Computed values

crystal & symmetry & method & magnetic moment [Bohr magnetons per atom] & experiment \\
\hline
Ag2S & P212121 & r2SCAN+rVV10 & 0.00 & - \\
triclinic Zn15SrSi8O32 & P1, triclinic & r2SCANh & 0.00 & - \\
monoclinic RhRu4FeTi2B2 & P2/m, monoclinic & r2SCAN meta-GGA & 0.02 & RhRu4FeTi2B2 (P4/mbm): saturation moment per atom = 0.06 μB (5 K, at 7 T) \\
monoclinic Sc3LaTe6 & P21/m, monoclinic & HSE06 hybrid DFT & 0.00 & - \\